formula & space group & theory & hyperbolic bandwidth [eV] & C*$_{ab}$ & CIELAB lightness & color coordinate a* & b* component in CIE L*a*b* color space & plasma energy (minimum over polarisation directions) [eV] \\
\hline
monoclinic MoO2 & P21/c & r2SCAN meta-GGA & 0.00 & 26 & 56 & 22 & 12 & 1.80 \\
Sc2Si3 & P6/mmm & r2SCAN meta-GGA & 0.00 & 2 & 76 & 2 & -1 & 3.58 \\
ZnGa & I41md & r2SCAN meta-GGA & 0.00 & 3 & 92 & 0.00 & -3 & 7.96 \\
PtCu$_3$Be$_4$ & I4/mmm, No. 139 & r2SCAN meta-GGA & 0.00 & 16 & 94 & -4 & 16 & 7.98 \\
Bi$_7$Te & R$\bar{3}$m, No. 166 & r2SCAN+rVV10 & 0.00 & 4 & 89 & 3 & -2 & 1.67 \\
Ta$_2$Zn$_3$Al$_{14}$Si & C2/m, No. 12 & r2SCAN meta-GGA & 0.00 & 0.0 & 89 & 0.00 & 0.0 & 3.61 \\
CuSF & P$\bar{1}$, No. 2 & r2SCAN meta-GGA & 0.00 & 25 & 52 & 14 & 20 & 1.28 \\
body-centered cubic wolfram & - & r2SCAN meta-GGA & 0.00 & 3 & 79 & -2 & 3 & 7.52 \\
Ca3LaIr & P4/mmm & r2SCAN meta-GGA & 0.00 & 7 & 77 & 7 & 1 & 2.95 \\
Mg2InGa4 & Imm2 & r2SCAN meta-GGA & 0.00 & 1 & 88 & -1 & -1 & 3.47 \\
Ca$_5$Sm$_2$Rh & C2/m, No. 12 & r2SCAN meta-GGA & 0.00 & 9 & 78 & 2 & 8 & 1.95 \\
CaRhSn$_2$ & Cmcm, No. 63 & r2SCAN meta-GGA & 0.00 & 1 & 72 & 0.00 & 0.0 & 3.64 \\